DFT results

Q: What does r2SCAN+rVV10 give for the band of the N-C stretch of CH3 bonded to N (mixed with the C-C stretch of CH3 bonded to C; 2 modes per cell) at the reacting site after the step Si-H* + Hf(NEtMe)4 → Si-Hf(NEtMe)3* + HNEtMe on H-saturated Si(100)-2×1 (two H per dimer, one on each Si) (supercell cross-section 1.2 nm²) (remark: the product may have lower forms)?
A: The mean harmonic wavenumber weighted by IR intensity is 984 cm⁻¹.

Task: estimate the r2SCAN+rVV10 result for the band of the bend of CH bonded to two C (mixed with the skeletal bend at CH bonded to two C; skeletal bend at C bonded to two C and N; the 9th highest in wavenumber of 9 such; one mode per cell) at the reacting site after the step OH* + aniline → NHPh* + H2O on hydroxylated monoclinic HfO2(-111), with 2.3 terminal OH and 2.3 bridging OH per nm² (1.3 nm² cell) (remark: such values missed their lab check in r2SCAN+rVV10; the product may have lower forms).
Answer: wave number (harmonic) 729 cm⁻¹

Task: estimate the r2SCAN+rVV10 result for the band of the rock of CH3 bonded to C (mixed with the N-C stretch of CH3 bonded to N; C-C stretch of CH3 bonded to C; the 2nd highest in wavenumber of 4 such; one mode per cell) at the reacting site after the step Hf(NEtMe)4 → Hf(NEtMe)3* + NEtMe* on bare α-quartz SiO2(0001), closed by siloxane bridges (1.4 nm² cell) (remark: such values missed their lab check in r2SCAN+rVV10; the product may have lower forms).
Answer: wave number (harmonic) 988 cm⁻¹ and ν̃_harm with H replaced by ²H 815 cm⁻¹

Q: What does r2SCAN+rVV10 give for the band of the antisymmetric N-C stretch of CH3 bonded to N (mixed with the skeletal bend at Si bonded to two C and two N; rock of CH3 bonded to N; one mode per cell) at the reacting site after the step N-H* + SiMe3(NMe2) → N-SiMe2(NMe2)* + CH4 on β-Si$_{3}$N$_{4}$(0001) with 6.0 NH$_{2}$/nm² and 6.0 NH/nm² (supercell cross-section 1.5 nm²) (remark: such values missed their lab check in r2SCAN+rVV10; the product may have lower forms)?
A: The wave number (harmonic) is 1185 cm⁻¹ and the ν̃_harm with H replaced by ²H is 1176 cm⁻¹.